1. LiPd7 [Fm-3m], on the lattice of Pd7Ni: r2SCAN meta-GGA electronic DOS in a window of about ±0.2 eV centered on the Fermi energy 1.419 states/eV per atom